DFT results

- KNa3O2 (Imma): r2SCAN+D3(BJ) (remark: doubtful: it includes the strain energy of another functional's geometry) enthalpy of mixing ΔH_mix from the P42/mnm end members K2O and Na2O 26.61 meV atom⁻¹
- KNa7O4 (Imm2): r2SCAN+rVV10 (remark: doubtful: it includes the strain energy of another functional's geometry) enthalpy of mixing ΔH_mix from the P42/mnm end members K2O and Na2O 16.32 meV atom⁻¹
- K7NaO4 (Imm2): hybrid DFT (HSE06) enthalpy of mixing ΔH_mix from the P42/mnm end members K2O and Na2O 12.77 meV atom⁻¹